DFT results

rev-vdW-DF2 run on decomposition of surface-bound CH₃OH to surface-bound CH₂OH and H on Ru(101̄5) with 8.9 coadsorbed O atoms per nm², slab area 1.35 × 10⁻¹⁴ cm² per cell (remark: the layer rearranges into a higher form than its reference, and a lower one may exist; the search may have missed a lower arrangement of the layer) finished: dTS(C-H), breaking bond = 1.54 Å, magnitude of the imaginary frequency at the transition state in the rigid-slab approximation = 839 cm⁻¹, net charge on the adsorbate at the saddle point (Bader partitioning) = 0.08 e, ZPE correction to the forward barrier = -0.16 eV
rev-vdW-DF2 run on the reaction Ti(N(CH3)2)3(Cp)* → Ti(CH3NCH2)(N(CH3)2)2(Cp)* + H* on Si-terminated C54-TiSi2(111) precovered with 17.6 Ti per nm², 1.82 nm² cell (remark: the program warned about an electronic state) finished: dTS(C-H), breaking bond = 1.46 Å, magnitude of the imaginary frequency at the transition state in the rigid-slab approximation = 959 cm⁻¹, ZPE correction to the forward barrier = -0.15 eV